First-principles data

near-interface W_Zn plus H in an a-Al2O3/a-InGaZn4O7 stack (6.9 Å deep in a-InGaZn4O7, measured from interface 1) was studied in TASK (remark: one site in one model; the glass itself may hold the carrier; not checked against measurements), where its thermodynamic transition level ε(+5/+4) relative to the valence band maximum of amorphous InGaZn4O7 equals 1.68 eV.